compound & symmetry & system & functional & remark & result \\
\hline
YLaPS & R3m & - & DFT (PBEsol) & - & bulk modulus B_0 89 GPa \\
cubic perovskite rubidium calcium hydride & - & - & hybrid DFT (HSE06) & - & calculated E_g (direct) 4.460 eV \\
TiSn2Se4Te2 & C2/m & - & rVV10 & doubtful: it relaxed to a cell whose proportions differ from the given one's by over 8% & average volume per atom 28.8 Å3/atom \\
CoPdAgIn & Pmmm & +1.5% shear strain between [001] and [010] & DFT (LDA) & doubtful: it relaxed to a cell whose proportions differ from the given one's by over 8% & D(E) averaged from about 0.2 eV below to about 0.2 eV above E_F 0.927 states/eV per atom; Fermi velocity averaged over the Fermi surface 2.196 10⁵ m/s; spin polarization near E_F -71.33 %; highest spin magnetic moment among all atomic sites 0.921 μB; E_strain 0.600 meV/atom; τ 0.859 GPa \\
SnGe2 & P-3m1 & under biaxial strain of +0.5% in the (0001) plane & BEEF-vdW & - & calculated VBM–CBM gap 0.00 eV \\
ordered Hg0.5Zn0.5Te & I-42d & at 4.5 GPa & r²SCAN+D4+SOC & - & calculated VBM–CBM gap 0.66 eV \\
Al2SeSH2 & P1 & - & MACE-MPA-0+D3(BJ) (machine-learned potential) & - & average volume per atom 20.2 Å3/atom \\
ZnBeGe2N4 & I-4 & at 3 GPa & hybrid DFT (HSE06) & - & calculated VBM–CBM gap 3.92 eV \\